1. Be2Zn2SeTe3 (Cm): r2SCAN+D4 hole mass (harmonic mean over directions) 0.293 m_e
2. Ag2ZnGeS4 (I-42m): MS-B86bl volume 22 Å³ per atom